Computed values

## a free-standing (-111) film of 6 cation layers cut from monoclinic (P21/c) ZrO2, bare, doped with 1 La for Zr and 1 F for O per 44 Å² cell, dopants in the second cation layer
LDA on r2SCAN+rVV10 geometries results
remark: the same calculation in r2SCAN+rVV10 missed its lab check
segregation energy from the film's middle (negative if favorable): -0.078 eV per La

## unsupported (-111) nanosheet comprising 6 cationic layers of m-Hf₀.₅Zr₀.₅O₂ (P21/c), Hf and Zr in alternate planes, with 2 H2O taken up on each face, doped with 2 La for Hf and 1 O vacancy per 44 Å² cell, dopants in the second cation layer at the face with the higher vacuum level before doping
PBEsol on r2SCAN+rVV10 geometries results
remark: the same calculation in r2SCAN+rVV10 missed its lab check
segregation energy from the film's middle (negative if favorable): -0.193 eV per La